DFT (PBEsol) run on Bi₂Ca₂Sr [No. 164] finished: bulk modulus = 30 GPa